| formula | space group | case | method | remark | result |
|---|---|---|---|---|---|
| Sr5Pb3O8 | Imm2 | - | DFT-HSE06 | doubtful: it includes the strain energy of another functional's geometry | energy of mixing from PbO and SrO in the Pbcm structure 41.44 meV/atom |
| La3Pt4Ge2 | C2/m | neutral vacant La site (Va_La) (site 2 of 2), 27-atom supercell, referenced to the pure elements | DFT-PBEsol | - | formation energy 4.59 eV |
| Mo2Se3Te | Pm | - | rVV10 | - | density of states within about 0.2 eV of the Fermi level 0.272 states/eV per atom; shear modulus (Hill average) 24.50 GPa; Young's modulus (Hill average) 62.20 GPa; Poisson's ratio (Hill average) 0.269 |
| Ca2CuGa3Al4 | C222 | In substituting for Ga (5-fold site), 1 in 9 | DFT (LDA) | doubtful: it includes the strain energy of another functional's geometry | substitution energy 0.56 eV |
| CoWP2 | P63/mmc | - | optB86b-vdW | doubtful | density of states within about 0.2 eV of the Fermi level 0.433 states/eV per atom |
| SrRuFeGe2 | I-4m2 | - | PET-OMat-S (machine-learned potential) | - | shear modulus (Hill average) 35.96 GPa; Young's modulus (Hill average) 91.32 GPa; elastic constant C11 128.8 GPa; elastic constant C12 31.24 GPa; elastic constant C13 57.04 GPa; elastic constant C33 66.77 GPa |
| VAu3 (110) surface | P4/nmm | film thickness 8.8 Å | DFT-PBEsol | - | density of states within about 0.2 eV of the Fermi level 0.716 states/eV per atom; spin polarisation near the Fermi level 2.03 %; largest spin moment on one atom 1.383 μB |
| LaYBi | P4/nmm | neutral vacant Y site (Va_Y), 24-atom supercell, referenced to the pure elements | DFT-PBEsol | - | formation energy 0.84 eV |
| Ca2Cu3InGa4 | P-4m2 | - | DFT-r2SCAN | - | density of states within about 0.4 eV of the Fermi level 0.390 states/eV per atom |
| ZrTiSe4 | - | two-dimensional (2D) nanosheet | DFT-HSE06 | - | ionization energy 5.80 eV |
| Sc5SeS4 | R-3m | Cl substituting for Se, 1 in 4 | DFT-PBEsol | - | substitution energy 0.67 eV |
| Au2Ga2Sb | P63/mmc | - | PET-OMat-S (machine-learned potential) | - | formation energy -0.17 eV/atom |
| NbW3S2Se6 | Imm2 | neutral Se antisite on the S site (Se_S), 24-atom supercell | r²SCAN+D3(BJ) | - | mean outward shift of the defect site's first shell of neighbours 0.043 Å; largest shift of a host atom 0.050 Å |
| Al7P3As4 | R3m | neutral vacant Al site (Va_Al) (site 1 of 7), 56-atom supercell, referenced to the pure elements | DFT-PBEsol | doubtful | formation energy 4.03 eV |
| SnGe13 | P1 | neutral Ge vacancy (site 2 of 13), 28-atom cell, Sn-rich | DFT-PBEsol | - | formation energy 2.30 eV |
| fergusonite LuNbO4 | C2/c | La dopant on a Lu site (La_Lu), substitution level 1/4 | DFT (LDA) | - | calculated widest gap near the Fermi level 3.623 eV; calculated gap between filled and empty levels 3.623 eV |